formula, space group, case, theory, remark, result
Nb₃In, Cmcm, -, r2SCAN meta-GGA, -, formation energy from the elements -0.08 eV/atom
InTaF₆, Fm3̄m, -, SCAN, doubtful: it includes the strain energy of another functional's geometry, formation energy from the elements -3.04 eV/atom
Cd3Mn2SeTe4, I-4m2, on the lattice of Cd3Zn2SeTe4, PBEsol+U, -, maximum atom-resolved spin moment 4.577 μB
In₂Ga₂SbAs₃, C2, -, PET-MAD-S 1.6 (machine-learned potential), -, formation energy from the elements -0.34 eV/atom
BiSb₃STe₅, Pm, [001] axis strained uniaxially by +1.2%, SevenNet-0+D3(BJ) (machine-learned potential), -, mean atomic volume 30.8 Å³/atom
Ti6GaSn2, P-62m, -, DFT (PBEsol), -, compression modulus 121 GPa
Cd4ZnSeTe4, I-4m2, -, HISS, without LO-TO splitting, highest-frequency Γ mode without LO–TO splitting 189 cm-1
Sn₃S₄Te₂, P3̄m1, -, DFT-LDA, -, electronic density of states near the Fermi level (within about 0.2 eV) 0.334 states/eV per atom